DFT results

MoS2 in P63/mmc, Zn migration by the interstitial mechanism, bulk 2H, charge +2 by r²SCAN -> E_mig within the (0 0 1) plane 0.49 eV
Sn2Rh2Ca in P4/nmm, (101) slab, outermost layer a half-occupied layer of Ca, subsurface RhSn by r²SCAN -> change in distance of the outermost Ca atoms from the slab midplane on relaxation -0.48 Å
3R-ScAgO2, (01-15) slab, outermost layer a half-occupied layer of Ag, subsurface O, from the bulk band edges by r²SCAN -> ionization energy 5.03 eV
Ag2Ca3Sr2 in C2/m, (001) slab, outermost layer a half-occupied layer of Ca, subsurface Sr by r²SCAN -> isotropic surface stress f (tensile positive) 0.5 N/m
TiBaSeS2 in C222_1, (130) slab, outermost layer Se (out of SeS), subsurface S (out of SeS) and Ba2Ti2S2 by r²SCAN -> isotropic surface stress f (tensile positive) 0.0 N/m
BaZnS2 in Pnma, (101) surface, ending in Zn over Ba, from the bulk band edges by r²SCAN+rVV10 -> CBM depth below vacuum 2.75 eV
ZnCdO2 in Pna2_1, (110) slab, outermost layer O, subsurface Zn, from the bulk band edges by HSE06 -> CBM depth below vacuum 5.15 eV
Ni4Ta5P4 in I4/m, (100) slab, outermost layer P, subsurface Ta by r²SCAN -> isotropic surface stress f (tensile positive) 3.2 N/m
HfSiO4 in I4_1/amd, defect pair of O-site F and antisite Si on the Hf sublattice by r²SCAN -> binding energy E_b (F_{O} (q = +1) + Si_{Hf} (q = +1) → (F_{O}–Si_{Hf}) (q = +2), positive = bound) 0.71 eV, binding energy E_b (F_{O} (q = +1) + Si_{Hf} (q = 0) → (F_{O}–Si_{Hf}) (q = +1), positive = bound) 0.94 eV, binding energy E_b (F_{O} (q = +1) + Si_{Hf} (q = -1) → (F_{O}–Si_{Hf}) (q = 0), positive = bound) 1.55 eV, binding energy E_b (F_{O} (q = +1) + Si_{Hf} (q = -2) → (F_{O}–Si_{Hf}) (q = -1), positive = bound) 1.90 eV
In8MgLa2 in P4/mmm, (001) slab, outermost layer a half-occupied layer of Mg, subsurface 2 In by r²SCAN -> change in distance of the outermost Mg atoms from the slab midplane on relaxation -0.20 Å
alpha-Ga4GeO8 in C2/m, (010) surface, ending in Ga4GeO8 over Ga4GeO8, from the bulk band edges by HSE06 -> CBM depth below vacuum 3.86 eV
dolerophanite (Cu2O5S), (10-1) slab, outermost layer O, subsurface O and Cu, from the bulk band edges by HSE06 -> ionization energy 8.46 eV
PdCr3N in P-4m2, neutral Pd monovacancy, Pd-rich by r²SCAN -> ΔM_net 0.2 Bohr magnetons
YAl3N4 in Cm, Si on Al's site, site 2a at 0.24 0 0.89, in the growth that favours it most by r²SCAN with HSE06 band edges -> formation energy (E_F = E_g/2) -0.24 eV
CaK3HP2O8 in C2/m, (11-1) slab, outermost layer a half-occupied layer of K, subsurface O by r²SCAN -> surface energy γ 0.54 J/m2
Mn2As in P4/nmm, (101) slab, outermost layer As, subsurface Mn by r²SCAN -> change in distance of the outermost As atoms from the slab midplane on relaxation -0.05 Å